With r²SCAN, we obtain for YPt2Si2 (space group P4/nmm) a shear modulus of 40.1 GPa, a Young's modulus of 111 GPa, a Poisson ratio of 0.39, a density of 10.4 g/cm³, a hydrostatic bulk modulus of 165 GPa and a universal anisotropy index of 3.8.
With r²SCAN, we obtain for tetragonal Ni4CuAl3 (space group P4/mmm) an interband ε2 (3 eV) of 8.0 and an interband ε2 (5 eV) of 10.